Relaxed structures from a DFT study of Au on Al's site in ScAl7N8 (Cm)

They can include metastable forms and reference structures, such as a clean host or a free molecule. Learned potentials proposed many of the starting structures, and made any amorphous part.

A periodic cell (Al27AuN32Sc4, charge +1, net moment 3 μB), relaxed in DD-RSH-CAM:
64
Lattice="-5.0116 6.3218 5.4805 5.0116 6.3218 -5.4805 -5.0257 6.3218 -5.484" pbc="T T T"
Al 0.016 11.054 -8.191
N -0.644 9.481 -7.41
Al -2.527 9.474 -7.318
Al -2.445 12.642 -7.298
N -0.541 12.644 -7.295
Al -2.526 15.81 -7.319
N 2.233 6.319 -5.47
Al -4.994 9.475 -5.463
N -3.054 9.486 -5.468
Sc 0.003 9.487 -5.491
N 2.062 9.467 -5.475
Sc -5.031 12.642 -5.454
N -2.969 12.642 -5.481
Al -4.993 15.808 -5.461
N -3.053 15.797 -5.47
Al -2.466 11.075 -4.553
Al -2.465 14.208 -4.553
Al -2.56 7.9 -4.517
N -5.564 7.99 -4.483
Al 2.606 7.955 -4.504
N -5.621 10.952 -4.521
N -0.587 11.143 -4.513
N -5.619 14.331 -4.519
N -5.563 17.295 -4.482
N -0.69 7.945 -4.358
Al -4.977 10.979 -2.793
Al 0.023 11.07 -2.755
Al -4.978 14.304 -2.79
N -3.099 4.726 -2.696
Al 0.046 4.755 -2.654
N 1.943 4.752 -2.721
Al -4.996 7.911 -2.712
N -3.099 7.916 -2.695
Al 0.045 7.885 -2.654
N 1.942 7.887 -2.721
N -3.079 11.046 -2.733
N -3.079 14.237 -2.734
N -5.633 12.64 -2.095
N -0.598 12.641 -1.956
N -0.618 6.32 -1.899
N -5.654 9.482 -1.931
Al -7.537 12.642 -1.864
Al -2.465 12.642 -1.905
N -0.531 3.145 -1.812
Al -2.439 3.157 -1.82
Al -2.512 6.321 -1.826
Al -2.435 9.484 -1.819
N -0.527 9.497 -1.811
Al -4.988 6.32 0.031
N -3.034 6.321 0.025
Sc -5.008 9.475 -0.012
N -2.949 9.495 0.006
N -7.963 12.643 -0.011
Au -4.952 12.64 -0.017
Sc -0.009 12.642 -0.011
Al -2.473 4.723 0.94
Al -2.471 7.917 0.941
N -5.598 7.82 0.969
Al -2.405 11.007 0.977
Al -7.572 11.063 0.962
N -5.702 11.015 1.123
N -3.092 4.739 2.746
Al -4.989 7.892 2.728
N -3.092 7.902 2.746
